DFT results

compound & symmetry & system & method & result \\
\hline
MgLaZn$_{2}$In & I$\bar{4}$m2 & - & PBEsol & electronic density of states near the Fermi level (within about 0.2 eV) 0.607 states/eV per atom; modulus of rigidity (Hill average) 38.95 GPa; VRH Young's modulus 97.27 GPa; elastic modulus C$_{11}$ 111.8 GPa; elastic modulus C$_{12}$ 30.46 GPa; elastic modulus C$_{13}$ 48.99 GPa \\
CsAgPbF$_{6}$ & P312 & neutral Va$_{F}$ defect, periodic cell with 27 atoms & PBEsol & calculated energy separation between the highest filled and lowest empty states 0.034 eV \\
CaBi$_{2}$SnO$_{6}$ & R3 & Ga$_{Sn}$ defect, 1 in every 4 substituted & PBEsol & net spin magnetic moment per cell 1 Bohr magnetons; largest on-site spin moment 0.054 Bohr magnetons \\
germanium(IV) nitride (Ge$_{3}$N$_{4}$) & I4$_{1}$/amd & Mn$_{Ge}$ defect (6-fold site), 1 in every 12 substituted & r2SCAN & unit cell dimension a 5.811 angstrom; c-axis lattice parameter 8.211 angstrom; ⟨d⟩ from the doped site to its 6 NNs 1.987 angstrom; per-atom volume change ΔV/V$_{0}$ -0.297 % \\